the gas-phase reaction NbCl5(AsH3) → NbCl5 + AsH3
functional: a collision-limit estimate on CCSD(T)//PBE0-D3(BJ)
remark: not checked against measurements
log10 of an upper bound on the high-pressure rate constant in s⁻¹ (200 °C): 12.4

gas-phase reaction TiCl(OMe)3 → Ti(OMe)3 + Cl
functional: a collision-limit estimate on ωB97M-V//PBE0-D3(BJ)
remark: not checked against measurements
log10 of an upper bound on the high-pressure rate constant in s⁻¹ (200 °C): -27.0
log10 of an upper bound on the high-pressure rate constant in s⁻¹ (300 °C): -19.2
log10 of an upper bound on the high-pressure rate constant in s⁻¹ (400 °C): -13.7